1. Na₂BeGeCl₆ (space group #146): r2SCAN Voigt–Reuss–Hill shear modulus 7.72 GPa, modulus of elasticity (Hill average) 20.16 GPa, second-order elastic constant C11 31.93 GPa, second-order elastic constant C12 13.85 GPa, second-order elastic constant C13 12.20 GPa, second-order elastic constant C33 20.32 GPa
2. Nb3W6TaMo2 (space group Immm): PET-OMat-S (machine-learned potential) Voigt–Reuss–Hill shear modulus 91.57 GPa, modulus of elasticity (Hill average) 244.6 GPa, highest phonon frequency at q = 0 for the cell used in the calculation 265.0 cm⁻¹, mixing enthalpy with respect to Immm NbW₂Mo and Immm NbW₂Ta -3.810 meV atom⁻¹, polycrystalline Poisson's ratio ν (Hill average) 0.336, longitudinal sound velocity vl (polycrystalline) 5.045 km/s
3. Ni6Co8AlRu (space group I4/mmm): PET-OMat-S (machine-learned potential) Voigt–Reuss–Hill shear modulus 90.77 GPa, modulus of elasticity (Hill average) 232.2 GPa, highest phonon frequency at q = 0 for the cell used in the calculation 332.6 cm⁻¹, polycrystalline Poisson's ratio ν (Hill average) 0.279, longitudinal sound velocity vl (polycrystalline) 5.778 km/s, transverse elastic wave velocity in the polycrystal 3.200 km/s
4. Pd₃Au₃Ag (space group #176): EAM (force field) Voigt–Reuss–Hill shear modulus 37.33 GPa, modulus of elasticity (Hill average) 104.3 GPa, second-order elastic constant C11 227.5 GPa, second-order elastic constant C12 152.6 GPa, second-order elastic constant C13 125.7 GPa, second-order elastic constant C33 249.7 GPa
5. TiSiC₂ (space group #115): PBEsol Voigt–Reuss–Hill shear modulus 57.05 GPa, modulus of elasticity (Hill average) 155.6 GPa, second-order elastic constant C11 358.5 GPa, second-order elastic constant C12 68.22 GPa
6. Rh₂CoCu₂Al₅ (space group #38): r2SCAN (remark: doubtful) Voigt–Reuss–Hill shear modulus 71.36 GPa, modulus of elasticity (Hill average) 187.7 GPa, polycrystalline Poisson's ratio ν (Hill average) 0.315, longitudinal sound velocity vl (polycrystalline) 6.226 km/s, transverse elastic wave velocity in the polycrystal 3.236 km/s, ΘD (elastic) 460.5 K
7. Na₂Cd₂AsP (space group #115): PBEsol Voigt–Reuss–Hill shear modulus 27.56 GPa, modulus of elasticity (Hill average) 69.37 GPa, mixing enthalpy with respect to F-43m NaCdAs and F-43m NaCdP 3.061 meV atom⁻¹, polycrystalline Poisson's ratio ν (Hill average) 0.258, longitudinal sound velocity vl (polycrystalline) 4.230 km/s, transverse elastic wave velocity in the polycrystal 2.414 km/s
8. ZrRu₂Si₂ (space group #139): MACE-MPA-0 (machine-learned potential) Voigt–Reuss–Hill shear modulus 76.31 GPa, modulus of elasticity (Hill average) 202.6 GPa, second-order elastic constant C11 286.4 GPa, second-order elastic constant C12 141.2 GPa, second-order elastic constant C13 145.3 GPa, second-order elastic constant C33 333.4 GPa
9. La₃Fe₂N₃P₂ (space group #139): PET-OMat-S (machine-learned potential) Voigt–Reuss–Hill shear modulus 83.52 GPa, modulus of elasticity (Hill average) 210.6 GPa, second-order elastic constant C11 240.2 GPa, second-order elastic constant C12 96.28 GPa, second-order elastic constant C13 90.64 GPa, second-order elastic constant C33 286.6 GPa
10. HfPd₄In₃ (space group #139): SevenNet-0 (machine-learned potential) (remark: doubtful: it relaxed to a cell whose proportions differ from the given one's by over 8%) Voigt–Reuss–Hill shear modulus 18.68 GPa, modulus of elasticity (Hill average) 53.44 GPa, second-order elastic constant C11 157.0 GPa, second-order elastic constant C12 96.49 GPa, second-order elastic constant C13 136.2 GPa, second-order elastic constant C33 164.9 GPa
11. CdZnGe₂As₄ (space group #82): r2SCAN Voigt–Reuss–Hill shear modulus 36.66 GPa, modulus of elasticity (Hill average) 92.61 GPa, second-order elastic constant C11 99.67 GPa, second-order elastic constant C12 47.47 GPa, second-order elastic constant C13 49.36 GPa, second-order elastic constant C33 94.95 GPa
12. Ag2In2TeS3 (space group C2): PET-MAD-S 1.6 (machine-learned potential) Voigt–Reuss–Hill shear modulus 12.43 GPa, modulus of elasticity (Hill average) 34.35 GPa, highest phonon frequency at q = 0 for the cell used in the calculation 301.5 cm⁻¹, mixing enthalpy with respect to I-42d AgInTe₂ and I-42d AgInS₂ 16.50 meV atom⁻¹, polycrystalline Poisson's ratio ν (Hill average) 0.382, longitudinal sound velocity vl (polycrystalline) 3.531 km/s
13. La₈As₂PNS₃ (space group #12): PET-OMat-S (machine-learned potential) Voigt–Reuss–Hill shear modulus 38.19 GPa, modulus of elasticity (Hill average) 95.90 GPa, highest phonon frequency at q = 0 for the cell used in the calculation 272.3 cm⁻¹, mixing enthalpy with respect to R-3m La₈P₃NS₃ and R-3m La₈As₃NS₃ 1.702 meV atom⁻¹, polycrystalline Poisson's ratio ν (Hill average) 0.256, longitudinal sound velocity vl (polycrystalline) 4.572 km/s
14. IrRh₅Pt₄ (space group #123): SevenNet-l3i5 (machine-learned potential) Voigt–Reuss–Hill shear modulus 78.68 GPa, modulus of elasticity (Hill average) 214.5 GPa, second-order elastic constant C11 391.7 GPa, second-order elastic constant C12 160.9 GPa, second-order elastic constant C13 226.3 GPa, second-order elastic constant C33 335.6 GPa
15. Cr₂Fe₅ (space group #139): PET-OMat-S (machine-learned potential) Voigt–Reuss–Hill shear modulus 76.98 GPa, modulus of elasticity (Hill average) 198.4 GPa, second-order elastic constant C11 254.9 GPa, second-order elastic constant C12 113.0 GPa, second-order elastic constant C13 103.2 GPa, second-order elastic constant C33 257.9 GPa
16. LuCu6O8 (space group Fm-3m): SevenNet-0 (machine-learned potential) Voigt–Reuss–Hill shear modulus 37.26 GPa, modulus of elasticity (Hill average) 102.0 GPa, second-order elastic constant C11 173.5 GPa, second-order elastic constant C12 108.3 GPa, second-order elastic constant C44 40.76 GPa, polycrystalline Poisson's ratio ν (Hill average) 0.369